Relaxed structures from a DFT study of these cases:
- C on O's site with added H near the interface of amorphous Al2O3 on amorphous InGaZn4O7
- C on O's site near the interface of amorphous Al2O3 on amorphous InGaZn4O7

They can include metastable forms and reference structures, such as a clean host or a free molecule. Learned potentials proposed many of the starting structures, and made any amorphous part.

A periodic cell (Al52CGa11In11O154Zn44, charge +6), relaxed in r2SCAN:
273
Lattice="11 0 0 0 11 0 0 0 25.5228" pbc="T T T"
Al 3.701 1.31 0.016
O 5.529 3.751 0.139
Zn 3.604 4.289 0.072
Zn 0.636 1.275 0.225
Zn 2.416 6.852 0.246
O 8.676 7.766 0.26
Al 10.762 4.524 0.355
Zn 5.181 8.641 0.438
Ga 6.721 0.475 0.519
Zn 10.623 7.828 0.492
O 7.105 9.711 0.617
In 7.667 5.855 0.702
O 3.271 8.756 0.789
Zn 8.687 2.284 1.38
O 3.034 5.548 1.43
O 6.086 7.225 1.502
O 3.982 1.825 1.687
O 10.479 1.512 1.839
O 7.812 3.969 2.006
O 6.949 1.338 2.119
O 10.883 4.426 2.15
O 0.864 7.586 2.142
In 5.781 3.158 2.203
In 7.775 8.476 2.227
Zn 4.477 6.55 2.346
Zn 1.365 5.694 2.513
O 8.72 6.588 2.624
Zn 2.36 8.855 2.577
Zn 10.649 10.88 2.843
Ga 3.082 0.92 3.015
O 1.684 10.654 3.034
Zn 0.363 2.743 3.178
O 4.913 4.855 3.183
O 9.524 9.337 3.175
Zn 10.481 7.64 3.523
In 8.963 4.758 3.591
O 3.813 7.923 3.629
O 2.186 2.362 3.837
O 6.981 9.653 3.771
Zn 6.367 0.674 3.88
O 4.404 10.981 3.905
O 5.551 2.525 4.305
O 1.925 5.442 4.409
Zn 5.218 9.089 4.388
In 3.47 3.857 4.473
Zn 5.839 5.716 4.623
O 10.194 3.366 4.704
Ga 8.656 10.04 4.805
O 10.326 0.175 4.88
O 0.962 8.43 4.875
Zn 2.591 7.255 5.014
Zn 1.152 10.389 5.026
O 9.9 6.424 5.092
O 7.583 4.937 5.245
O 6.456 7.362 5.362
O 7.693 0.531 5.46
Zn 4.206 0.515 5.747
In 0.345 4.851 5.711
Zn 9.445 1.635 5.939
O 4.654 4.715 5.909
Ga 8.148 6.752 5.894
In 6.433 3.252 6.119
O 8.874 8.788 6.252
O 2.409 0.065 6.361
O 5.076 9.745 6.378
In 10.835 8.04 6.568
O 1.671 3.517 6.651
O 3.237 7.57 6.809
Zn 5.244 7.877 6.83
O 5.263 1.564 6.95
Zn 6.574 0.005 6.991
Zn 1.532 1.606 7.021
O 8.251 2.63 7.206
O 0.401 6.161 7.427
Zn 3.082 9.495 7.473
O 10.725 1.311 7.653
Zn 4.405 5.286 7.699
O 8.449 6.703 7.748
O 1.038 9.076 7.934
O 5.802 3.949 8.218
O 5.503 6.759 8.346
Zn 2.056 7.01 8.255
Zn 4.418 2.413 8.457
Ga 1.713 3.874 8.462
Zn 9.74 2.663 8.649
Zn 0.179 10.677 8.574
In 8.26 8.622 8.698
Zn 7.158 2.692 8.846
Zn 9.905 5.681 8.767
O 7.084 10.434 8.755
O 2.537 2.245 8.927
O 2.88 5.196 8.887
Zn 7.007 5.705 8.917
O 0.077 4.029 9.304
O 4.162 9.402 9.325
O 8.376 4.471 9.469
O 9.528 10.054 9.622
O 5.642 1.772 9.912
Zn 5.348 7.92 9.881
O 2.231 7.431 10.132
Zn 5.369 10.78 10.097
O 8.544 2.025 10.243
O 10.089 7.058 10.172
Ga 8.143 0.175 10.33
O 7.261 7.539 10.25
O 1.229 10.978 10.322
Zn 3.108 5.395 10.831
In 2.635 9.416 10.832
In 2.142 1.783 11.033
Ga 0.668 7.179 11.026
Ga 8.195 3.776 11.21
Zn 10.941 4.368 11.25
Zn 10.697 10.15 11.221
Ga 5.245 2.847 11.323
O 3.55 3.528 11.345
O 3.747 0.175 11.416
O 4.604 6.701 11.371
O 6.803 10.533 11.424
O 6.423 4.241 11.531
Zn 8.64 7.108 11.557
O 0.297 2.586 11.883
O 9.245 5.149 11.998
O 1.286 5.638 11.995
O 0.701 8.733 11.978
O 9.338 0.091 12.176
C 4.322 7.308 12.499
O 3.683 8.379 12.576
Ga 9.898 1.72 12.755
Zn 7.793 9.96 12.93
Al 4.02 0.717 13.033
O 5.425 1.877 13.047
O 8.405 2.844 13.055
Zn 6.189 5.367 13.05
O 2.66 1.764 13.25
O 8.7 8.245 13.263
O 4.76 6.697 13.56
Zn 10.71 8.58 13.702
Al 1.292 5.528 13.808
Zn 4.146 3.276 13.949
Zn 9.132 4.862 13.928
Zn 1.26 2.742 14.101
Ga 7.018 2.33 14.227
O 2.702 4.537 14.223
O 10.694 1.574 14.381
O 10.952 4.433 14.424
O 7.574 5.985 14.389
O 0.665 7.056 14.402
O 1.028 9.928 14.418
O 4.079 10.649 14.412
O 6.081 3.973 14.533
O 7.22 0.165 14.558
O 6.196 8.771 14.711
Al 7.71 7.738 14.928
Al 5.69 10.372 15.108
Al 0.26 0.243 15.276
Al 2.576 10.124 15.283
Zn 4.642 7.59 15.416
Al 6.405 5.262 15.842
O 7.868 2.06 15.933
O 4.151 2.829 15.89
O 9.016 8.311 15.909
Al 8.233 0.356 16.106
O 1.524 3.096 16.131
Al 2.996 4.307 16.104
Al 0.506 6.911 16.144
O 4.461 5.663 16.172
O 1.724 0.436 16.269
Al 0.169 4.326 16.276
O 1.614 5.561 16.337
O 3.216 8.786 16.252
O 9.904 10.779 16.26
O 6.598 7.032 16.408
O 5.427 0.128 16.708
O 10.176 5.902 16.674
O 7.582 4.528 16.951
O 0.59 8.432 17.028
Al 4.911 1.874 17.129
Al 9.938 9.161 17.055
O 9.982 3.433 17.213
Al 1.912 1.879 17.344
Al 8.123 2.861 17.505
O 7.785 10.727 17.7
Al 8.935 5.369 17.766
Al 2.213 8.67 17.794
Al 3.84 5.967 17.862
O 3.466 1.473 18.043
O 3.263 4.339 17.997
O 6.276 2.504 18.145
Al 6.605 7.296 18.144
Al 6.159 10.441 18.233
O 2.727 7.155 18.499
O 9.056 1.767 18.725
O 5.302 6.286 18.717
O 1.207 2.663 18.782
O 8.041 6.575 18.752
O 9.643 9.366 18.761
O 2.347 10.085 18.788
O 5.92 8.795 18.859
Al 10.392 2.998 19.052
Al 9.109 0.066 19.279
O 9.199 4.401 19.263
Al 3.447 0.361 19.394
O 5.223 0.202 19.512
Al 2.596 3.908 19.602
Al 5.873 3.031 19.79
O 1.264 5.17 19.93
O 0.896 8.324 20.049
Al 10.149 8.313 20.084
O 4.07 2.944 20.203
O 6.623 4.577 20.245
O 10.773 0.216 20.27
Al 8.318 5.503 20.342
Al 2.154 6.874 20.28
Al 5.363 5.777 20.409
Al 1.254 10.073 20.449
O 7.855 10.802 20.526
O 3.661 5.489 20.639
O 9.657 6.753 20.605
Al 5.114 8.58 20.572
O 2.506 0.327 20.855
O 10.7 2.98 20.87
O 3.397 8.251 20.92
Al 6.262 0.322 21.108
O 6.109 2.064 21.237
O 6.024 7.178 21.222
Al 0.609 4.413 21.394
O 9.552 9.059 21.58
Al 10.86 1.409 21.673
O 5.404 9.875 21.683
Al 4.46 2.547 21.944
O 2.207 3.753 21.988
O 1.87 6.558 22.084
O 8.361 5.562 22.158
Al 8.563 10.423 22.212
Al 9.121 7.275 22.263
O 1.013 9.976 22.373
O 9.323 1.107 22.481
Al 3.327 5.268 22.523
Al 2.43 0.251 22.64
Al 3.032 8.015 22.716
O 4.099 1.04 22.765
O 4.808 4.07 22.811
O 6.942 0.257 22.945
O 1.162 1.56 22.934
O 10.817 4.783 22.946
O 4.288 6.783 23.099
O 7.728 7.912 23.104
Al 6.061 7.219 23.184
O 10.514 7.467 23.347
O 7.629 3.346 23.433
Al 9.014 4.552 23.408
Al 5.13 10.449 23.434
Al 7.995 1.623 23.538
Al 10.749 9.255 23.483
O 3.332 9.77 23.481
Al 1.696 3.205 23.747
Al 0.872 6.303 23.661
O 9.101 9.924 23.884
Al 6.116 4.188 24.044
O 2.338 5.04 24.075
O 5.816 8.831 24.148
O 2.006 7.81 24.185
O 6.556 5.862 24.314
Al 7.843 8.882 24.622
O 3.107 2.675 24.679
Al 2.212 9.505 25.031
O 5.128 0.348 25.094
O 0.469 3.105 25.102
O 9.152 4.726 25.165
O 0.406 9.48 25.165
O 8.102 1.408 25.258
O 2.263 0.273 25.46
O 0.455 6.086 25.451

A periodic cell (Al52CGa11In11O154Zn44, charge -1, net moment 1 μB), relaxed in r2SCAN:
273
Lattice="11 0 0 0 11 0 0 0 25.5228" pbc="T T T"
Al 3.619 1.359 0.04
Zn 3.561 4.409 0.049
Zn 0.552 1.336 0.212
O 5.517 3.908 0.173
O 8.555 7.75 0.163
Al 10.68 4.582 0.353
Zn 2.223 6.991 0.399
Zn 5.078 8.633 0.374
Ga 6.639 0.502 0.522
Zn 10.506 7.908 0.458
O 7.003 9.733 0.57
In 7.553 5.811 0.67
O 3.201 8.854 0.787
Zn 8.605 2.302 1.437
O 2.976 5.609 1.438
O 5.99 7.198 1.421
O 3.943 1.872 1.699
O 10.41 1.556 1.823
O 6.858 1.369 2.124
O 7.745 3.98 2.066
O 10.842 4.473 2.14
O 0.861 7.604 2.091
In 7.733 8.449 2.111
In 5.682 3.201 2.283
Zn 4.444 6.525 2.392
O 8.656 6.587 2.548
Zn 1.341 5.699 2.592
Zn 2.352 8.911 2.636
Zn 10.725 10.886 2.789
O 9.531 9.361 2.915
O 1.663 10.69 2.967
Ga 3.03 0.957 3.052
Zn 0.311 2.77 3.166
O 4.835 4.879 3.323
Zn 10.463 7.688 3.539
In 8.915 4.816 3.648
O 3.775 7.917 3.62
O 6.932 9.607 3.616
O 2.141 2.44 3.788
O 4.378 10.994 3.829
Zn 6.272 0.647 3.867
O 5.484 2.536 4.376
O 1.94 5.466 4.448
Zn 5.271 8.942 4.434
Ga 8.618 10.032 4.564
O 10.165 3.346 4.698
In 3.401 3.833 4.694
O 10.251 0.169 4.761
Zn 5.703 5.742 4.836
O 0.881 8.356 4.854
O 9.944 6.275 5.008
Zn 2.576 7.314 5.075
O 7.661 0.462 5.332
O 7.537 5.023 5.283
Zn 0.918 10.283 5.299
O 6.307 7.387 5.537
Zn 4.253 0.474 5.726
In 0.358 4.808 5.737
O 8.895 8.617 5.703
Zn 9.405 1.593 5.897
Ga 8.074 6.87 5.901
O 4.628 4.663 6.112
O 2.399 0.203 6.158
In 6.418 3.245 6.205
O 5.129 9.774 6.179
O 1.824 3.557 6.606
In 10.681 7.898 6.612
O 3.225 7.769 6.824
Zn 6.658 10.854 6.915
O 5.357 1.474 7.013
Zn 1.515 1.629 7.004
O 8.17 2.467 7.153
Zn 5.307 8.203 7.251
O 0.559 6.133 7.418
O 0.667 9.526 7.388
Zn 2.708 9.595 7.465
O 10.685 1.494 7.552
O 8.774 6.94 7.691
Zn 4.681 5.156 8.001
O 6.233 4.056 8.238
Zn 2.338 6.77 8.197
O 6.782 9.697 8.441
Zn 9.704 2.881 8.534
Ga 1.96 3.809 8.479
O 5.602 6.812 8.506
Zn 4.236 1.178 8.576
Zn 0.008 10.864 8.619
O 2.528 2.083 8.817
Zn 7.004 2.375 8.822
Zn 7.267 5.641 8.923
O 3.813 10.303 8.883
Zn 10.232 5.721 8.952
O 3.07 5.114 9.064
In 8.332 8.526 9.148
O 8.774 4.483 9.34
O 0.38 3.977 9.384
O 9.518 10.145 9.696
O 2.289 7.786 9.774
O 5.695 1.385 9.923
O 8.596 2.051 10.074
Zn 5.745 10.256 10.098
O 10.422 7.14 10.25
O 1.154 10.934 10.206
O 7.533 7.098 10.396
Zn 5.435 7.208 10.424
In 2.87 9.599 10.691
Ga 8.598 0.391 10.841
In 2.106 1.659 10.931
Ga 1.083 7.25 11.026
Ga 8.427 3.676 11.127
Zn 3.485 5.044 11.2
O 4.8 8.928 11.215
Ga 5.388 2.486 11.373
O 3.646 3.094 11.377
O 6.62 3.869 11.382
Zn 0.409 4.389 11.351
Zn 10.795 9.937 11.379
O 7.213 10.403 11.394
Zn 8.949 6.939 11.739
O 9.611 4.93 11.839
O 3.404 0.296 11.86
C 4.923 6.055 11.943
O 1.667 5.761 12.031
O 1.213 8.789 12.033
O 0.726 2.66 12.147
O 9.839 0.403 12.186
O 9.43 8.633 12.657
O 8.482 2.596 12.889
Zn 6.41 5.308 12.901
Zn 4.885 7.812 12.942
Zn 7.791 9.598 13.04
O 5.621 1.637 13.116
Ga 10.216 1.967 13.128
Al 4.109 0.551 13.419
O 8.053 6.225 13.64
Zn 0.059 8.573 13.681
Zn 9.715 5.29 13.789
O 3.082 7.542 13.848
Al 2.067 6.083 13.965
Ga 7.14 2.36 14.114
Zn 1.6 2.712 14.119
Zn 4.359 3.294 14.075
O 6.421 8.377 14.128
O 2.743 4.434 14.237
O 0.285 6.671 14.249
O 3.222 1.697 14.322
O 4.271 10.009 14.341
O 0.241 1.261 14.428
O 10.563 3.737 14.397
O 6.266 4.013 14.409
O 7.247 10.704 14.611
O 1.287 9.624 14.826
Al 2.916 8.921 14.916
Al 7.621 7.32 14.975
Al 5.83 9.796 15.253
Al 0.418 10.998 15.549
O 7.851 1.905 15.794
O 9.07 7.841 15.867
Al 8.178 0.199 15.995
O 4.394 5.691 16.017
O 1.901 6.039 16.022
O 9.759 10.431 15.966
Al 10.784 3.78 16.114
Al 2.995 4.439 16.148
Al 5.938 4.774 16.078
Al 0.261 6.712 16.067
O 4.599 3.256 16.177
O 6.863 6.383 16.243
O 1.516 3.272 16.274
O 5.353 0.179 16.565
O 10.152 5.434 16.604
O 3.228 8.437 16.579
O 6.38 8.919 16.708
O 7.424 4.173 17.025
Al 9.774 8.974 16.977
O 0.949 0.53 17.062
Al 4.852 1.793 17.111
O 0.375 8.206 17.072
O 9.884 2.877 17.261
Al 3.515 6.5 17.385
Al 1.637 2.006 17.532
Al 7.987 2.548 17.537
Al 8.576 5.404 17.539
O 7.765 0.014 17.738
Al 6.438 7.47 17.793
Al 1.97 8.678 17.814
O 3.095 4.732 17.944
O 3.304 1.544 17.955
Al 6.1 10.256 17.981
O 6.184 2.335 18.213
O 5.035 6.575 18.433
O 7.799 6.62 18.584
O 2.445 7.22 18.627
O 9.513 9.439 18.679
O 1.115 2.937 18.942
O 2.239 10.043 18.855
O 8.804 1.913 19.108
Al 10.218 3.089 19.107
O 9.198 4.596 19.102
O 6.006 8.833 19.09
Al 8.958 0.148 19.245
O 5.103 0.14 19.336
Al 3.344 0.356 19.265
Al 2.522 4.188 19.489
Al 5.755 3.101 19.723
O 3.956 3.105 20.115
O 6.464 4.697 20.057
O 1.145 5.306 20.067
Al 5.199 5.937 20.07
Al 10.022 8.508 20.075
Al 8.196 5.633 20.154
O 0.746 8.416 20.175
O 10.692 0.263 20.276
Al 2.038 6.972 20.332
Al 1.198 10.15 20.434
O 9.361 6.995 20.48
O 3.581 5.583 20.64
Al 5.054 8.648 20.571
O 7.773 10.814 20.565
O 2.463 0.426 20.809
Al 6.119 0.346 20.865
O 10.536 3.045 20.951
O 3.325 8.342 20.987
O 5.925 2.072 21.155
O 5.862 7.158 21.191
Al 0.573 4.381 21.426
Al 10.751 1.444 21.676
O 9.532 9.195 21.654
O 5.313 9.988 21.668
Al 4.278 2.63 21.852
O 2.186 3.775 22.047
O 8.371 5.555 22.031
O 1.839 6.646 22.144
Al 9.036 7.302 22.198
Al 8.417 10.491 22.236
O 0.959 10.077 22.382
O 9.242 1.138 22.535
Al 3.288 5.338 22.509
Al 2.356 0.327 22.602
O 3.973 1.152 22.783
O 4.72 4.086 22.817
Al 2.982 8.071 22.757
O 1.074 1.629 22.938
O 6.846 0.323 23.007
O 10.787 4.823 22.969
O 7.636 7.95 23.002
Al 5.98 7.22 23.081
O 4.217 6.827 23.167
Al 8.955 4.587 23.346
O 10.441 7.498 23.285
O 7.553 3.381 23.402
Al 10.623 9.313 23.388
Al 5.077 10.566 23.393
O 3.269 9.845 23.493
Al 7.903 1.663 23.563
Al 0.826 6.362 23.669
Al 1.649 3.273 23.777
O 8.971 9.952 23.905
Al 6.04 4.223 24.005
O 2.278 5.097 24.092
O 5.755 8.865 24.095
O 6.545 5.883 24.205
O 1.944 7.868 24.234
Al 7.701 8.893 24.556
O 3.034 2.753 24.755
Al 2.121 9.575 25.013
O 5.047 0.415 25.09
O 0.402 3.166 25.112
O 9.072 4.731 25.13
O 0.298 9.536 25.103
O 8.012 1.479 25.288
O 0.337 6.151 25.433
O 2.172 0.336 25.463

A periodic cell (Al52CGa11In11O154Zn44, charge -2), relaxed in r2SCAN:
273
Lattice="11 0 0 0 11 0 0 0 25.5228" pbc="T T T"
Al 3.617 1.356 0.025
Zn 3.554 4.405 0.053
Zn 0.551 1.332 0.219
O 5.508 3.9 0.164
O 8.553 7.742 0.157
Al 10.674 4.576 0.351
Zn 2.205 6.997 0.417
Zn 5.072 8.626 0.375
Ga 6.632 0.493 0.523
Zn 10.498 7.903 0.477
O 7.001 9.725 0.566
In 7.548 5.798 0.676
O 3.196 8.858 0.783
Zn 8.6 2.289 1.444
O 2.97 5.606 1.435
O 5.981 7.193 1.413
O 3.937 1.863 1.683
O 10.404 1.542 1.815
O 6.851 1.359 2.122
O 7.736 3.968 2.057
O 10.84 4.462 2.135
O 0.864 7.595 2.089
In 7.729 8.436 2.112
In 5.675 3.195 2.284
Zn 4.44 6.517 2.396
O 8.641 6.567 2.533
Zn 1.339 5.681 2.602
Zn 2.356 8.909 2.646
Zn 10.729 10.872 2.788
O 9.532 9.345 2.907
O 1.666 10.691 2.911
Ga 3.028 0.953 3.045
Zn 0.305 2.757 3.165
O 4.83 4.871 3.322
Zn 10.47 7.682 3.549
In 8.909 4.802 3.646
O 3.775 7.913 3.619
O 6.933 9.603 3.61
O 2.138 2.432 3.781
O 4.374 10.985 3.818
Zn 6.268 0.643 3.869
O 5.482 2.528 4.373
Zn 5.276 8.93 4.438
O 1.939 5.46 4.453
Ga 8.617 10.025 4.56
O 10.158 3.327 4.696
In 3.399 3.821 4.706
O 10.251 0.16 4.752
Zn 5.704 5.733 4.835
O 0.886 8.356 4.854
O 9.944 6.269 4.995
Zn 2.577 7.303 5.077
O 7.666 0.462 5.323
O 7.538 5.014 5.284
Zn 0.895 10.275 5.333
O 6.308 7.381 5.534
Zn 4.253 0.465 5.717
In 0.354 4.793 5.74
O 8.897 8.612 5.699
Zn 9.408 1.599 5.883
Ga 8.075 6.862 5.898
O 2.399 0.194 6.149
O 4.637 4.66 6.116
In 6.421 3.238 6.21
O 5.143 9.773 6.177
O 1.844 3.552 6.604
In 10.68 7.885 6.615
O 3.235 7.767 6.821
Zn 6.667 10.863 6.914
O 5.355 1.471 7.001
Zn 1.531 1.628 7.003
O 8.172 2.45 7.158
Zn 5.317 8.205 7.258
O 0.572 6.126 7.418
O 0.662 9.525 7.382
O 10.697 1.486 7.54
Zn 2.708 9.587 7.459
O 8.788 6.93 7.684
Zn 4.695 5.164 7.999
O 6.238 4.048 8.244
Zn 2.351 6.764 8.193
O 6.801 9.705 8.438
Zn 9.718 2.876 8.521
Ga 1.973 3.809 8.478
O 5.609 6.817 8.517
Zn 4.245 1.17 8.567
Zn 0.015 10.865 8.62
O 2.543 2.084 8.822
Zn 7.02 2.374 8.838
Zn 7.267 5.628 8.944
Zn 10.239 5.714 8.943
O 3.809 10.301 8.867
O 3.083 5.113 9.071
In 8.342 8.517 9.137
O 8.788 4.472 9.336
O 0.396 3.97 9.389
O 9.535 10.132 9.704
O 2.279 7.799 9.758
O 5.703 1.365 9.914
O 8.633 2.034 10.071
Zn 5.767 10.248 10.096
O 1.167 10.937 10.205
O 10.427 7.127 10.25
O 7.545 7.093 10.396
Zn 5.451 7.179 10.46
In 2.89 9.599 10.682
Ga 8.618 0.378 10.845
In 2.119 1.663 10.932
Ga 1.088 7.252 11.016
Ga 8.457 3.659 11.121
Zn 3.542 5.061 11.172
O 4.816 8.934 11.196
Zn 0.424 4.389 11.348
Ga 5.4 2.463 11.367
O 3.663 3.094 11.397
O 6.651 3.818 11.351
Zn 10.814 9.931 11.373
O 7.226 10.409 11.406
Zn 8.955 6.933 11.739
O 9.625 4.92 11.844
O 3.403 0.294 11.867
O 1.668 5.77 12.033
C 4.923 6.064 12.006
O 1.219 8.783 12.035
O 9.858 0.388 12.194
O 0.734 2.657 12.152
O 9.433 8.621 12.672
Zn 6.441 5.287 12.848
O 8.499 2.588 12.904
Zn 4.835 7.782 12.952
Zn 7.782 9.577 13.041
O 5.633 1.621 13.117
Ga 10.226 1.955 13.125
Al 4.11 0.565 13.423
O 8.065 6.22 13.647
Zn 0.067 8.57 13.685
Zn 9.727 5.297 13.793
Al 2.072 6.094 13.918
O 3.04 7.572 13.884
Zn 4.356 3.342 14.019
Ga 7.14 2.353 14.112
Zn 1.597 2.732 14.121
O 6.406 8.374 14.13
O 3.23 1.734 14.303
O 2.732 4.458 14.254
O 0.309 6.671 14.28
O 10.588 3.757 14.403
O 6.274 4.008 14.398
O 4.257 10.028 14.353
O 0.237 1.282 14.451
O 7.245 10.692 14.618
O 1.27 9.646 14.835
Al 2.899 8.952 14.936
Al 7.608 7.317 14.968
Al 5.82 9.79 15.247
Al 0.407 0.014 15.563
O 7.846 1.898 15.801
O 9.03 7.865 15.879
Al 8.166 0.192 16.002
O 4.402 5.695 16.027
O 9.755 10.444 15.984
Al 10.791 3.792 16.119
Al 5.938 4.769 16.062
O 1.927 6.043 16.099
Al 0.298 6.703 16.094
O 4.6 3.26 16.165
Al 3.008 4.437 16.156
O 1.52 3.28 16.287
O 6.872 6.377 16.251
O 5.35 0.187 16.566
O 10.152 5.448 16.613
O 3.217 8.467 16.595
O 6.334 8.914 16.712
O 7.422 4.172 17.018
Al 9.766 8.976 16.978
O 0.948 0.539 17.076
Al 4.85 1.801 17.103
O 0.368 8.209 17.08
O 9.886 2.885 17.259
Al 3.493 6.495 17.384
Al 1.639 2.015 17.54
Al 7.987 2.555 17.531
Al 8.559 5.42 17.525
O 7.753 10.994 17.744
Al 6.423 7.471 17.793
Al 1.962 8.684 17.827
O 3.305 1.548 17.957
O 3.119 4.715 17.963
Al 6.083 10.252 17.98
O 6.182 2.336 18.212
O 5.018 6.589 18.44
O 7.783 6.622 18.591
O 2.437 7.223 18.635
O 9.515 9.439 18.683
O 2.23 10.05 18.867
O 1.112 2.937 18.953
O 8.803 1.906 19.096
Al 10.211 3.093 19.103
O 9.184 4.596 19.093
O 6.011 8.836 19.099
Al 8.95 0.142 19.241
O 5.095 0.138 19.342
Al 3.338 0.363 19.272
Al 2.524 4.186 19.504
Al 5.748 3.095 19.721
O 3.952 3.09 20.126
O 6.453 4.692 20.053
O 1.137 5.309 20.066
Al 8.188 5.632 20.148
Al 5.191 5.933 20.066
Al 10.021 8.506 20.076
O 0.744 8.419 20.183
O 10.689 0.265 20.281
Al 2.032 6.972 20.336
Al 1.193 10.154 20.444
O 9.362 6.991 20.476
O 3.575 5.573 20.642
Al 5.052 8.64 20.571
O 7.772 10.814 20.566
O 2.46 0.426 20.819
Al 6.118 0.339 20.866
O 10.52 3.049 20.948
O 3.324 8.333 20.989
O 5.928 2.066 21.154
O 5.858 7.149 21.191
Al 0.561 4.384 21.422
Al 10.743 1.45 21.674
O 9.527 9.192 21.652
O 5.312 9.979 21.668
Al 4.285 2.618 21.857
O 2.172 3.778 22.039
O 8.364 5.552 22.024
O 1.835 6.643 22.145
Al 9.034 7.298 22.194
Al 8.416 10.489 22.236
O 0.953 10.077 22.391
O 9.237 1.137 22.537
Al 3.281 5.331 22.509
Al 2.349 0.326 22.614
O 3.974 1.143 22.786
O 4.715 4.079 22.813
Al 2.982 8.062 22.76
O 1.067 1.633 22.928
O 6.843 0.317 23.002
O 10.776 4.824 22.965
O 7.633 7.946 22.997
Al 5.978 7.212 23.08
O 4.215 6.816 23.165
Al 8.946 4.586 23.344
O 10.439 7.494 23.279
O 7.545 3.377 23.394
Al 10.619 9.307 23.395
Al 5.074 10.552 23.393
O 3.269 9.832 23.485
Al 7.896 1.66 23.563
Al 0.823 6.359 23.672
Al 1.642 3.273 23.772
O 8.968 9.947 23.904
Al 6.034 4.218 24.003
O 2.27 5.092 24.088
O 5.751 8.856 24.093
O 6.547 5.876 24.197
O 1.942 7.859 24.236
Al 7.699 8.886 24.556
O 3.034 2.753 24.742
Al 2.116 9.568 25.009
O 5.043 0.405 25.084
O 0.4 3.163 25.107
O 9.067 4.725 25.123
O 0.294 9.524 25.106
O 8.002 1.475 25.285
O 2.167 0.339 25.412
O 0.327 6.146 25.431
